First-principles data

When smithsonite (ZnCO3) [R-3c, rhombohedral] (using the NiCO3 cell parameters) is calculated with r2SCAN, the harmonic average of the effective mass of holes over crystal directions is 1.633 mₑ.

When trigonal Mo2TaN3 [P-3m1, trigonal] (under 3 GPa pressure) is calculated with PBEsol, the V/N is 10.1 Å^3/atom.

When L12 Ag3Mg [Pm-3m, cubic] is calculated with r2SCAN, the electronic DOS in a window of about ±0.2 eV centered on the Fermi energy is 0.272 states/eV per atom and the mean Fermi speed is 13.50 10⁵ m/s.

When NdGa [Cmcm] (-2% biaxial strain in the (010) plane) is calculated with PBE, the calculated E_gap is 0.00 eV.

We ran MACE-MPA-0 (machine-learned potential) on rhombohedral CuCo3WTa [R3m, rhombohedral] (remark: without LO-TO splitting) and found that its highest Γ-point phonon frequency is 368 cm^-1.

When tetragonal Ga4InAs5 [I-4m2, tetragonal] (-2% isotropic strain within the (110) plane) is calculated with SevenNet-l3i5 (machine-learned potential), the V/N is 24.4 Å^3/atom.

When tetragonal Fe2Si3 [P-4c2, tetragonal] (uniaxially strained by +1.5% along [100], zero transverse strain) is calculated with PBEsol, the average distance from each atom to its closest neighbor is 2.207 Å, the min. Si–1NN distance is 2.191 Å and the maximum first-shell Si–neighbour separation r_max is 2.449 Å.

We ran HSE03 on KLaSn2O6 [P4/mmm] and found that its calculated E_g (direct) is 3.015 eV.

We ran LDA on trigonal Cd3SSeTe [P3m1, trigonal] and found that its V/N is 27.6 Å^3/atom.

When Hf2ZrSiO8 [Pmm2] (on the lattice of Hf2ZrTiO8) is calculated with LDA, the average distance from each atom to its closest neighbor is 1.991 Å and the mean Si-site bond distance (CN = 4) is 1.930 Å.

We ran PBEsol on a 2D sheet of SnTiHf2S8 (remark: doubtful: the differences between the cells may be largely numerical noise or rounding) and found that its harmonic average of the effective mass of holes over crystal directions is 0.333 mₑ.

We ran SevenNet-l3i5 (machine-learned potential) on tetragonal InTe [I4/mcm, tetragonal] (+3% equibiaxial strain in (001), other strain components zero) and found that its E_strain is 5.929 meV per atom and its mean in-plane stress σ_∥ (positive = tensile) is 0.853 GPa.